DFT results

hydroxyl-terminated α-Al2O3(0001), 15.3 bridging OH per nm², reaction O-H* + O-SiH2(NHtBu)* → (O)2SiH2* + tBuNH2 (later ligand exchange; following O-H* + SiH2(NHtBu)2 → O-SiH2(NHtBu)* + tBuNH2; the grafted Si is bonded to one O of the surface), 1.37 nm² surface cell; r2SCAN+rVV10 (remark: this method missed its lab check on barriers; a higher saddle may lie on the way); activation barrier 0.87 eV
antipolar orthorhombic Pbca Hf0.5Zr0.5O2 with a gallium cation fraction of 6.25% and a compensating oxygen-vacancy concentration of 1.56% of O sites, epitaxially strained to the (001) plane of the polar phase at -3% biaxial strain, in its own lowest-energy orientation, single Hf15Zr15Ga2O63 SQS; r2SCAN (remark: not checked against measurements); shortest edge of the pseudocubic cell 4.887 Å; middle edge of the pseudocubic cell 5.106 Å; longest edge of the pseudocubic cell 5.275 Å
Al(CH3)3/Ru(10-11) adsorption system; r2SCAN+rVV10//rev-vdW-DF2 (remark: the same calculation in rev-vdW-DF2 missed its lab check; some starts fell apart, so it may be short-lived); adsorption energy (negative if bound) -2.67 eV; formation energy (against Al(s), CH4(g) and H2(g)) -0.49 eV
aqueous H2O2/H3O⁺ oxidation of the Si-Ge bond in the SiGe model cluster SiH2(GeH3)-GeH3, 3 additional explicit water molecules, 1 M preassociated etchant, single-step oxidation; PBE0-D3(BJ)/SMD//B3LYP-D4 (remark: this method missed its lab check); Gibbs energy of the reactant complex relative to the separated reactants (25 °C) 16.2 kJ/mol; Gibbs energy of the transition state relative to the separated reactants (Si-O forms, Ge-O forms, Si-Ge breaks, O-O breaks and 2 H transfers, 25 °C) 121.4 kJ/mol; Gibbs energy of the product complex relative to the separated reactants (25 °C) -397.7 kJ/mol